PBEsol on HSE06 geometries gives a C–H defect pair (C_Si–H_i) in Si (charge 0, spin 1/2, about C3v symmetry, nucleus: Si with 4 Si at 2.34 to 2.36 Å, 3.55 Å from the atom with the most spin, mean of 3 alike) a spin density integrated over the atom's Voronoi cell of 0.032 electrons.